Computed values

Formula & Space group & Case & Method & Result \\
\hline
BaNiAuP & P4/nmm & (100) facet, film 5.8 angstroms in thickness & HSE06 & near-Fermi-level density of states (DOS, window half-width ≈ 0.2 eV) 0.282 states/eV per atom \\
Rh$_{2}$Co$_{3}$Ni & P3m1 & (11$\bar{2}$0) facet, film 5.1 angstroms in thickness & PBEsol & surface energy 2.8 J/m^2 \\